Computed values

compound, space group, system, functional, remark, ⁶⁷Zn isotropic hyperfine interaction A_iso [MHz], ⁶⁷Zn dipolar hyperfine coupling T (A∥ = a_iso + 2T) [MHz]
InGaZnO₄, P2/m, "Se substitutional on O, Ga and Zn ordered in rows, charge +3, spin 1/2, on the O site with 1 Ga and 3 In at a mean 2.15 Å, about C1 symmetry, nucleus: Zn with 4 O at 1.94 to 2.15 Å, 2.92 Å from the atom with the most spin", PBEsol on HSE06 geometries, this charge is never the stable one; the isotropic part lacks core polarization, -3.90, 0.44
wurtzite ZnO, -, "P substitutional on O, charge 0, spin 1/2, about C1 symmetry, nucleus: Zn with 3 O at 1.95 to 1.98 Å and 1 P at 2.29 Å, 2.29 Å from the atom with the most spin", PBEsol on HSE06 geometries, the isotropic part lacks core polarization, 5.39, 5.28